Calculated properties

[r2SCAN] Ag2ZrSe3 (space group P31m): net spin moment = 0.0 μB/atom
[r2SCAN+rVV10] NbNS (space group R-3m): density = 4.99 g cm⁻³, decomposition energy ΔE_d (compound minus competing phases) = -38 meV per atom, cohesion energy = 6.04 eV per atom
[r2SCAN] CoNaS₂ (space group P-1, triclinic): net spin moment = 0.0 μB/atom
[HSE06+D3] Nb₂MnS₄ (space group Pc, monoclinic): formation energy = -1.3 eV per atom